First-principles data

According to PBEsol+DMFT at 600 K with J = 0.35 eV and a fixed double counting, paramagnetic, CrH2 (chromium hydride) (I4/mmm) (j: 0.35, double counting: fixed, bands: pbesol, kelvin: 600) has a DMFT gap in the paramagnetic phase of 0.0 eV, a mass renormalisation factor within DMFT of 1.56, a DMFT electronic specific heat coefficient per formula unit of 9.9 mJ/(mol K²), a largest long-lived local moment along one axis in paramagnetic DMFT of 0.57 μ_B and a largest equal-time local moment along one axis in DMFT of 1.89 μ_B. At the r²SCAN level, Ca3YW6Si8 (calcium yttrium tungsten silicide) (P1) shows a bulk elastic modulus of 160 GPa. According to r²SCAN, Zn2OS (I-42d) has a magnetic moment per atom of 0.00 μ_B/atom. At the r²SCAN level, MnGeSi2N5 (P21/m) shows a formation enthalpy of -0.79 eV per atom. According to r²SCAN, NiIrO4 (nickel iridium oxide) (Cmmm) has a formation enthalpy of -0.96 eV per atom. At the r2SCAN+U level, NaCr3O8 (sodium chromium oxide) (C2/m) shows a volumetric mass density of 3.24 g/cm³ and an energy above the convex hull of competing phases of -22 meV atom⁻¹. At the r2SCAN+rVV10 level, MgAgGa3Bi4 (P-43m) shows a volumetric mass density of 7.10 g/cm³, an energy above the convex hull of competing phases of 149 meV atom⁻¹, a crystal binding energy relative to isolated atoms of 2.61 eV per atom and a total DOS at the Fermi energy of 0.11 per eV per atom. Measurements on As2Te3 (amorphous) find an optical gap of 0.83 eV (298 K, from (αħω)^1/2 extrapolation). According to HSE06, As2Te3 (P63) has a calculated band gap of 1.31 eV. At the r2SCAN+rVV10 level, Mg3NTe2 (P21/m) shows a formation enthalpy of -0.86 eV per atom. According to r2SCAN+U+rVV10, CrSnSeO4 (P1) (remark: the magnetic order is undecided) has a largest atomic magnetic moment of 2.33 μ_B, a magnetization of 0.26 T and an energy change from FM to the most stable non-FM ordering of 1 meV per magnetic atom. According to r2SCAN+rVV10, the Li-Tl-Bi compound Li2TlBi (P63/mmc) has a modulus of elasticity in shear of 22 GPa and an elastic modulus of 53 GPa. At the r²SCAN level, Ba5SrAuScHf2Ti2O18 (I-4m2) shows a magnetic moment per atom of 0.00 μ_B/atom. According to r2SCAN+U, Fe21Ti9O40 (iron titanium oxide) (P1) has a bulk elastic modulus of 175 GPa. At the r2SCAN+rVV10 level, Rh2RuTe6 (rhodium ruthenium telluride) (Pnnm) shows a V/N of 23.5 A^3/atom. According to HSE06, HoCu2O4 (C2/c) has a formation enthalpy of -1.74 eV per atom. According to r2SCAN+rVV10, Bi2GeS5 (C2/c) has a formation enthalpy of -0.38 eV per atom. According to r2SCAN+DMFT at 600 K, K5BaNb6O18 (potassium barium niobium oxide) (P-3m1) (double counting: following, bands: r2scan, kelvin: 600) has a share of the density of states projected onto magnetic ions at the poorer gap edge in dynamical mean-field theory (0 if there is no gap or a wide band sets it) of 0.00 %. According to r²SCAN, Pd3B (Pnma) has a formation enthalpy of -0.27 eV per atom. Experimentally, Ti2O3 (R-3c) has a formation enthalpy of -1518 kJ/mol (298 K). At the r2SCAN+U level, Ti2O3 (titanium oxide) (C2/c) shows a formation enthalpy of -3.15 eV per atom. At the r2SCAN+U level, h-MnScO3 shows a formation enthalpy of -3.00 eV per atom. According to r²SCAN, La4CuIn12 (Im-3m) has a formation enthalpy of -0.55 eV per atom. At the r²SCAN level, a (001)-oriented surface of KCoO2 (potassium cobalt oxide) (P1) (remark: may be polar) shows a surface formation energy of 0.39 J/m^2. According to r²SCAN, a (201)-oriented surface of SrO2 (strontium oxide) (Immm) has a VBM depth below vacuum of 3.97 eV. According to r²SCAN, FeNi2Si3 (Pnma) has a V/N of 11.8 A^3/atom. According to r2SCAN+rVV10, Rh2OS2 (R-3m) has a calculated direct band gap of 1.31 eV. According to r2SCAN+rVV10, SnS3 (tin sulfide) (R-3m) has a formation enthalpy of -0.30 eV per atom. According to r2SCAN+rVV10, Zn2GaO3(NO3) (P-3) has a magnetic moment per atom of 0.00 μ_B/atom. According to r2SCAN+rVV10, Mo5NiP2 (molybdenum nickel phosphide) (C2) has a volumetric mass density of 9.17 g/cm³, an energy above the convex hull of competing phases of 61 meV atom⁻¹, a crystal binding energy relative to isolated atoms of 5.60 eV per atom and a total DOS at the Fermi energy of 0.63 per eV per atom. At the r²SCAN level, Nb4MnC4 (niobium manganese carbide) (I4/m) shows a calculated band gap of 0.00 eV. According to r²SCAN, Au2Al3Si5 (gold aluminum silicide) (Cmcm) has a V/N of 19.5 A^3/atom. According to r²SCAN, the Y-Mn-Fe-Al compound YMn2Fe2Al8 (Fmmm) has a largest atomic magnetic moment of 2.72 μ_B, a magnetization of 0.52 T, an absolute value of the spin polarization at EF of 19 % and an energy change from FM to the most stable non-FM ordering of 23 meV per magnetic atom. According to r²SCAN, the Cr-Ag-In compound CrAgIn8 (Cmcm) has a formation enthalpy of 0.00 eV per atom.